According to r²SCAN+rVV10, the tetragonal (P42/nmc) phase of ZrO2 doped with Sc on 12.5% of cation sites, with 3.12% of the O sites vacant for charge compensation (in-plane lattice fixed to the polar phase's (001) plane at 0% biaxial strain, most stable orientation of this phase, one Zr28Sc4O62 special quasirandom structure) has a mean qB(Sc) of 2.12 e, a mean qB(Zr) of 2.69 e and a mean qB(O) of -1.35 e.
At the r²SCAN+rVV10 level, the tetragonal (P42/nmc) phase of HfO2 doped with Sc on 12.5% of cation sites, with 3.12% of the O sites vacant for charge compensation (in-plane lattice fixed to the polar phase's (001) plane at 0% biaxial strain, most stable orientation of this phase, one Hf28Sc4O62 special quasirandom structure) (remark: the tetragonal cell is distorted, and is tetragonal only on average) shows a mean qB(Sc) of 2.12 e, a mean qB(Hf) of 2.73 e and a mean qB(O) of -1.37 e.